Calculated properties

With PBEsol, we obtain for the band of the O-H stretch of OH bonded to Si (one mode per cell) at the reacting site after the step O-HfCl3* + H2O2 → O-HfCl2(OOH)* + HCl (earlier: HfCl4 binds at O-H and loses Cl as HCl) on Q³ α-cristobalite SiO₂(101) surface (4.9 SiOH nm⁻²) (cell area 1.6 nm²) (remark: such values missed their lab check in r2SCAN+rVV10; the product may have lower forms) an ω_harm of 3621 cm-1.
Calculations on the reaction Si-O + H2 → Si-H + H-O of one molecule with one Si-O bond in Al₂SiO₅ glass (at a typical Si–O–Si linkage of 144°, breaking bond 1.61 Å, target Si bonded to 4 O, leaving O to 2 Si) with r2SCAN+rVV10 (remark: not checked against measurements; a learned potential made the glass; the search is unsure in glasses with a metal) yield an E(pre-reaction complex) − E(empty glass) − E(free molecule) of -0.14 eV.
Calculations on the Ni(iPr-amd)2/purge/Al(CH₃)₃/purge thermal ALD process for Ni₂Al₃ on Ni₂Al₃(101̄1) (Al termination) (doses: 10 Pa for 2 s then 100 Pa for 10 s, with 5 s purges, iPr-amd: N,N'-diisopropylacetamidinate) with a mean-field microkinetic model on optB88-vdW//rev-vdW-DF2 (worse than guessing on published processes) (remark: this model missed its lab check; the precursor already loosens a ligand as it lands; the model has no sink for the precursor's carbon, so any that stays limits growth; saturation is unsure, as dense layers rebuild the surface; the cycles deposit an excess of the co-reactant's metal, with solid C favoured; the co-reactant alone keeps depositing its own metal) yield a net Al gain per ALD cycle at a substrate temperature of 400 °C of 2.8 atoms/nm² and a net Ni gain per ALD cycle at a substrate temperature of 400 °C of 0.00 atoms/nm².
With HSE06, we obtain for Zn on Hf's site near the interface of amorphous HfO2 on amorphous InGaZn4O7 (2.5 Å into the amorphous HfO2 from interface 1, at a site bonded to 7 O) (remark: one site in one model; a metastable level; involves a charge at which the stack's own anions bond to each other; not converged with the cell's size; this method missed its lab check) an ε(+2/+1) − E_VBM, a-InGaZn₄O₇ of 2.29 eV, an EC − Et (+2/+1, a-InGaZn₄O₇) of 0.18 eV, an ε(+2/+1) − E_VBM, a-HfO₂ of 2.07 eV and an EC − Et (+2/+1, a-HfO₂) of 3.48 eV.
With optB88-vdW//rev-vdW-DF2, we obtain for Rh(CH₂CHCH₂)(CO)₂* → Rh(CO)₂* + CH₂CHCH₂* on CO-precovered Rh(111) (7.9 CO/nm²) (surface cell area 1.01 nm²) (remark: the same calculation in rev-vdW-DF2 missed its lab check on clean surfaces' barriers; the barrier may be too high, as the path starts above the reactants' lowest state; the layer rearranges into a higher form than its reference, and a lower one may exist; a lower path may have been missed) an energy barrier for the surface reaction from the adsorbed initial state of 2.04 eV and an Ea,app (from the gas-phase reactant) of -0.16 eV.
With r2SCAN+rVV10//rev-vdW-DF2, we obtain for the bond-breaking step that turns adsorbed CH₂NC into adsorbed CHNC plus hydrogen adatom on Al/Ru-terminated RuAl(110) (remark: not checked against measurements; the slab's lower magnetic state isn't used) a reaction energy with each species adsorbed separately of -0.30 eV.
Calculations on a V_N–O complex near the Si₃N₄/polar Al₀.₂₅Ga₀.₇₅N interface (1.4 Å inside Al₀.₂₅Ga₀.₇₅N from interface 1, where its (0001) metal face meets Si₃N₄) with HSE06 (remark: one site in one model; shallow levels aren't counted) yield a thermodynamically stable charge state for all Fermi levels in the Al₀.₂₅Ga₀.₇₅N gap of 1 e.
Calculations on ferroelectric Pca21-phase HfO₂ with uncompensated V_O (3.12% of O sites) ((001) film, -2% biaxial strain, Hf₃₂O₆₂ supercell, uniform polarization reversal via the tetragonal phase) with r2SCAN+rVV10 (remark: this method missed its lab check; real films switch at far lower fields) yield an intrinsic coercive field from the maximum slope of the switching path, forward of 19.6 MV/cm and an intrinsic coercive field for backward switching, from the steepest slope of the energy path of 19.5 MV/cm.
Calculations on a Zn atom (with a share of the trapped electrons; neighbours O at 1.89, 1.98 and 2.27 Å; nearest metal Ga at 2.33 Å; 1.76 Å from the defect) at an O vacancy with one H 3.9 Å away (charge -1; as H on metal; the missing O was bonded to 2 In and 1 Zn; the metals nearest to the vacant site are Ga at 1.1 Å, Zn at 1.8 Å, Zn at 2.0 Å, In at 3.3 Å and Zn at 3.4 Å) in amorphous In-Ga-Zn oxide (In:Ga:Zn = 3:1:1) with r²SCAN (remark: a learned potential made the glass; it may ionize in a larger cell; metals trap two of the electrons, and in HSE06 such forms are almost never as stable as charge +1) yield a gain ΔNs in sphere-integrated s-state occupation, referenced to the same atom in the defect-free system of 0.14.
With rev-vdW-DF2, we obtain for S substituting for one Si atom in the top layer of the Ni/Si-terminated NiSi(010) surface (b < a < c setting) a h_S above the clean-surface top atomic plane of 0.22 Å, a S offset from the lattice site of 0.24 Å, a nearest S–Ni separation of 2.17 Å, a q_Bader(S) of -0.53 e and a maximum host-atom displacement of 0.13 Å.
Calculations on Zn replacing Zr in tetragonal ZrO₂ with r²SCAN (remark: this charge state isn't settled) yield a Bader charge on Zn for defect charge state q = +3 of 1.50 e and a Bader charge on Zn for defect charge state q = +1 of 1.44 e.
With r2SCAN ΔSCF, we obtain for N replacing O neighboring P replacing Si in zircon-type HfSiO₄ (charge 0, atom: N with 1 P at 1.55 Å and 2 Hf at 2.11 to 2.21 Å, part of the defect) (remark: such values missed their lab check) a N 1s core-level binding energy shift relative to substitutional N on the O site in charge state -1 of 1.33 eV, an initial-state contribution to the N 1s core-level shift relative to substitutional N on the O site in charge state -1 of 1.15 eV and a core-hole screening contribution to the N 1s binding-energy shift with respect to substitutional N_O with charge -1 of 0.18 eV.
With HSE06, we obtain for Ni on Y's site in orthorhombic YF3 [Pnma] (remark: this charge state isn't settled) a closest nickel–fluorine distance, charge state 0 of 1.80 Å, a Δr(Ni) from the lattice site, q = 0 of 0.60 Å, a closest nickel–fluorine distance, charge state -1 of 1.96 Å, a Δr(Ni) from the lattice site, q = -1 of 0.50 Å, a closest nickel–fluorine distance, charge state -2 of 2.06 Å and a Δr(Ni) from the lattice site, q = -2 of 0.78 Å.
Calculations on a Sn atom (bonded to 4 N, and to N of the surface) of intact adsorbed Sn(NMe2)4 on bare (0001)-oriented β-Si₃N₄ surface (coverage = 0.67/nm2) with PBEsol ΔSCF on r2SCAN+rVV10 geometries (remark: its lab check passed, but had no case like this; the surface is metastable, as it has a lower form; its calibration, in a metal, may not carry over; less sure, as electrons probably drifted into a level that the hole pulls down) yield a Sn 3d5/2 core ionization energy (relative to the vacuum level of the surface with no adsorbate, calibrated using one experimental peak) of 492.45 eV.
With r2SCAN with half a core hole, we obtain for an O atom (neighbours Ga at 1.92 Å (which has 5 O), In at 2.13 Å (6 O), In at 2.14 Å (6 O), In at 2.38 Å (6 O)) in amorphous InGaO_x (In/Ga = 1/2) (defect-free, melt-quenched sample 3, broadened by 1 eV, energy scale aligned to the experimental peak of ZnO) (remark: such values missed their lab check; a learned potential made the glass) a rising-edge energy at 0.25 Mb in the O K-edge absorption spectrum of 531.72 eV, a normalized first moment of the O K-edge XAS spectrum over 528–548 eV of 538.93 eV, an O K-edge NEXAFS peak position (1st of 3) of 534.0 eV, an O K-edge absorption peak energy (2nd of 3 peaks) of 537.5 eV and an O K-edge photoabsorption peak location (no. 3 of 3) of 539.6 eV.
With r²SCAN, we obtain for C replacing Al neighboring Hf replacing Al in α-Al₂O₃ (charge +2, atom: C with 3 O at 1.30 Å, part of the defect) a ground-state Bader charge of C of 2.30 e.
With DD-r2SCAN, we obtain for La on Zr's site next to Ti on Hf's site in HfZrO4 [Pc] (an ordered alloy, in its lowest form at each charge) (remark: not checked against measurements) a relaxation volume of the defect with charge -2, electron chemical potential at the VBM of 13.3 Å³ and an Ω_rel for q = -2 with EF at the conduction-band minimum of 9.0 Å³.
With RPBE ΔSCF on r2SCAN+rVV10 geometries, we obtain for an O atom (bonded to H and O, and to Cu of the surface) of intact adsorbed HO2 on clean Cu(111) surface (coverage = 1.14/nm2) (remark: not checked against measurements; at best metastable, as a reacted form is lower) a XPS chemical shift of O 1s vs. O bonded to 2 H in H₂O(g) (adsorbate-free surface work function added) of -3.40 eV.
Calculations on Si on one Ir site paired with O displaced from the center of a second, vacant Ir site in Ir [No. 225] (cell with 108 lattice sites, actual separation 1.70 Å, nominal site separation 2.72 Å, no bridging host atom, O 2-fold coordinated to Ir) with r²SCAN yield a change in relaxation volume upon pair formation of 0.5 Å³, a maximum host-atom displacement of 0.13 Å, a Si Bader charge of 1.62 e, a shortest Si-Ir interatomic distance of 2.51 Å, an off-center displacement of Si of 0.26 Å and an O Bader charge of -1.19 e.
Calculations on Fe replacing Ga neighboring S replacing N in GaN (charge 0, spin 2, about Cs symmetry, nucleus: Ga with 4 N at 1.95 to 1.96 Å, 4.76 Å from the atom with the most spin) with HSE06 yield a CQ(⁶⁹Ga) of 2.28 MHz, a ηQ of 0.11, a net spin within the atom's Voronoi cell of 0.006 electrons, an integrated s spin density inside the atomic PAW sphere of 0.002 electrons and an integrated p spin density inside the atomic PAW sphere of 0.004 electrons.
With r²SCAN, we obtain for Na replacing In in bixbyite In₂O₃ (6-fold O-coordinated In site, mean distance 2.19 Å, total magnetic moment 1 μB for q = +1 and 0 μB for q = 0) (remark: the same atoms are lower as another defect; the host also self-traps holes; such energies were too low in their lab check) a vertical optical ionization energy, hole to the valence band, initial charge state +1 of 1.59 eV.
Calculations on S replacing N neighboring a N vacancy in AlN (-1 charge state, S = 1/2, symmetry close to C1) with HSE06 yield a spin population summed over all Al atoms of 0.72 electrons, a spin population summed over all N atoms of 0.27 electrons and a spin population summed over all S atoms of 0.01 electrons.
Calculations on Mg-Ta co-doped wurtzite GaN with 8.33% Mg and 4.17% Ta on the cation sites (σ = 0, Ga₄₂Mg₄Ta₂N₄₈ SQS (one configuration), homogeneous P reversal, wurtzite → h-BN-like → inverted wurtzite) with r²SCAN (remark: not checked against measurements) yield a barrier height for polarization switching of 398.5 meV per formula unit, an energy offset of the reversed-polarization state from the starting state, without dopant migration of 3.3 meV per formula unit and a Ps along c (ΔP/2) of 130.2 μC/cm².
With transition-state theory on rev-vdW-DF2//r2SCAN+rVV10, we obtain for the reaction GeH3SiH3(g) → GeH2SiH3* + H* (dissociative adsorption) at the two atoms of one dimer (bare Si and bare Si) on otherwise H-covered Si(001)-2×1 (2.36 nm² cell) (remark: r2SCAN+rVV10 missed its lab check on barriers) a common logarithm of the reaction rate in s⁻¹ per open site under 1 Torr of reactant gas at 400 °C of 3.0, a common logarithm of the reaction rate in s⁻¹ per open site under 1 Torr of reactant gas at 600 °C of 2.7, a common logarithm of the reaction rate in s⁻¹ per open site under 1 Torr of reactant gas at 800 °C of 2.5, a common logarithm of the reaction rate in s⁻¹ per open site under 1 Torr of reactant gas at 1000 °C of 2.5, a log10(k/s⁻¹) from the adsorbed state at 400 °C of 10.7 and a log10(k/s⁻¹) from the adsorbed state at 600 °C of 11.1.